niobium molybdenum arsenide NbMoAs2 (space group Imm2); LDA; computed band gap 0.0 eV
Ca2Cu3Sn (space group R-3m); HSE06; computed band gap 0.0 eV